First-principles data

1. indium scandium zinc oxide InScZnO₄ (space group No. 160): GGA-PBEsol c13 95.64 GPa, c33 225.5 GPa, c44 52.18 GPa